Simulation summary

| formula | space group | method | volume per atom [Å³ per atom] |
|---|---|---|---|
| Au4InPd7 | No. 215 | OFR2 | 19.0 |